| Crystal | Symmetry | System | Method | Result |
|---|---|---|---|---|
| La2GaAl2As | Imm2, no. 44 | +1.6% biaxial strain in the (001) plane | PBEsol | longest center-to-vertex distance in the As coordination polyhedron 2.530 Å; perpendicular strain ε⊥ along the (001) normal -0.968 % |
| ordered In0.5Ga0.5P0.25As0.5Sb0.25 | Pmm2, no. 25 | - | PBEsol | longest center-to-vertex distance in the As coordination polyhedron 2.623 Å |
| ordered NbAs0.25P0.75 | C2, no. 5 | +0.8% biaxial strain in the (001) plane | PBEsol | longest center-to-vertex distance in the As coordination polyhedron 2.582 Å; perpendicular strain ε⊥ along the (001) normal -0.326 % |
| ordered In0.5Ga0.5As0.5Sb0.5 | Pm, no. 6 | -4.5% biaxial strain in the (010) plane | PBEsol | longest center-to-vertex distance in the As coordination polyhedron 2.623 Å; perpendicular strain ε⊥ along the (010) normal 3.820 % |
| B3PAs2 | Imm2 | - | r2SCAN | longest center-to-vertex distance in the As coordination polyhedron 2.077 Å |
| As2O5 | Fdd2 | -2.4% biaxial strain in the (100) plane | PBEsol | longest center-to-vertex distance in the As coordination polyhedron 1.777 Å; perpendicular strain ε⊥ along the (100) normal 1.972 % |
| ordered InP0.75As0.25 | Amm2, no. 38 | - | PBEsol | longest center-to-vertex distance in the As coordination polyhedron 2.612 Å |
| ordered As2S2Te0.5Se0.5 | Imm2, no. 44 | -1.5% uniaxial strain along [100] | r2SCAN+D3(BJ) | longest center-to-vertex distance in the As coordination polyhedron 2.485 Å; average transverse strain 0.016 % |
| ordered Ga0.4Al0.6P0.4As0.6 | Imm2, no. 44 | - | PBE | longest center-to-vertex distance in the As coordination polyhedron 2.484 Å |
| Y2GaIn2As | Amm2, no. 38 | at 0.5 GPa | PBE | longest center-to-vertex distance in the As coordination polyhedron 3.262 Å; volumetric change -0.796 % |
| ordered NbAs0.5P0.5 | Imm2, no. 44 | -0.8% biaxial strain in the (001) plane | PBEsol | longest center-to-vertex distance in the As coordination polyhedron 2.598 Å; perpendicular strain ε⊥ along the (001) normal 0.823 % |
| NiAsSe3 | C2/m, no. 12 | -3.6% biaxial strain in the (001) plane | rev-vdW-DF2 | longest center-to-vertex distance in the As coordination polyhedron 2.588 Å; perpendicular strain ε⊥ along the (001) normal 6.074 % |
| ordered In0.5Al0.5As0.5P0.5 | Pmm2, no. 25 | - | PBE | longest center-to-vertex distance in the As coordination polyhedron 2.634 Å |
| MgVAsO6 | Cm | at 1.5 GPa | r2SCAN | longest center-to-vertex distance in the As coordination polyhedron 1.899 Å; volumetric change -11.02 % |
| GaAlNAs | Pmm2, no. 25 | -1% uniaxial strain along [001] | PBEsol | longest center-to-vertex distance in the As coordination polyhedron 2.382 Å; average transverse strain 0.380 % |
| Pd2As | Cmc2_1, no. 36 | -0.75% biaxial strain in the (001) plane | r2SCAN | longest center-to-vertex distance in the As coordination polyhedron 2.878 Å; perpendicular strain ε⊥ along the (001) normal 0.738 % |
| InGaPAs | Cm | -1.5% biaxial strain in the (001) plane | PBE | longest center-to-vertex distance in the As coordination polyhedron 2.632 Å; perpendicular strain ε⊥ along the (001) normal 1.162 % |
| Ga3PAs2 | Imm2, no. 44 | -0.75% uniaxial strain along [001] | PBE | longest center-to-vertex distance in the As coordination polyhedron 2.483 Å; average transverse strain 0.225 % |
| Ga7AlP3As5 | Cm | +3% uniaxial strain along [001] | PBE | longest center-to-vertex distance in the As coordination polyhedron 2.528 Å; average transverse strain -0.615 % |
| ordered InP0.25As0.75 | Pmm2, no. 25 | +2.4% biaxial strain in the (001) plane | PBEsol | longest center-to-vertex distance in the As coordination polyhedron 2.663 Å; perpendicular strain ε⊥ along the (001) normal -2.826 % |
| Sn2AsBr | Amm2, no. 38 | -3% uniaxial strain along [100] | rev-vdW-DF2 | longest center-to-vertex distance in the As coordination polyhedron 2.649 Å; average transverse strain 0.955 % |
| Sc2Ta2GaAs | F222, no. 22 | - | PBE | longest center-to-vertex distance in the As coordination polyhedron 2.794 Å |
| ordered Ga0.75Al0.25P0.25As0.75 | Cm, no. 8 | +1.6% biaxial strain in the (010) plane | r2SCAN | longest center-to-vertex distance in the As coordination polyhedron 2.500 Å; perpendicular strain ε⊥ along the (010) normal -0.784 % |
| In2AlP2As | Imm2, no. 44 | -1% uniaxial strain along [010] | PBEsol | longest center-to-vertex distance in the As coordination polyhedron 2.624 Å; average transverse strain 0.272 % |
| MnP-type RuAs | - | -3% uniaxial strain along [001] | r2SCAN | longest center-to-vertex distance in the As coordination polyhedron 2.583 Å; average transverse strain 1.613 % |
| Sn2AsI | Pmc2_1, no. 26 | -2.4% uniaxial strain along [001] | rev-vdW-DF2 | longest center-to-vertex distance in the As coordination polyhedron 2.787 Å; average transverse strain 0.506 % |
| ZnSnPAs | I212121 | +1.5% uniaxial strain along [001] | PBEsol | longest center-to-vertex distance in the As coordination polyhedron 2.607 Å; average transverse strain -0.496 % |
| BaCdAs2O7 | P-1, no. 2 | +3% biaxial strain in the (001) plane | PBEsol | longest center-to-vertex distance in the As coordination polyhedron 1.791 Å; perpendicular strain ε⊥ along the (001) normal -2.378 % |
| In2AlAs3 | Cc, no. 9 | -2% biaxial strain in the (010) plane | PBEsol | longest center-to-vertex distance in the As coordination polyhedron 2.628 Å; perpendicular strain ε⊥ along the (010) normal 1.504 % |
| ordered InP0.6As0.4 | Cm, no. 8 | +2.4% uniaxial strain along [010] | r2SCAN | longest center-to-vertex distance in the As coordination polyhedron 2.643 Å; average transverse strain -0.665 % |
| ordered GaAs0.8Sb0.2 | Imm2, no. 44 | +1.5% biaxial strain in the (010) plane | PBEsol | longest center-to-vertex distance in the As coordination polyhedron 2.502 Å; perpendicular strain ε⊥ along the (010) normal -0.724 % |
| Ni4As3Bi | Pmm2, no. 25 | -0.5% uniaxial strain along [100] | PBE | longest center-to-vertex distance in the As coordination polyhedron 2.770 Å; average transverse strain 0.202 % |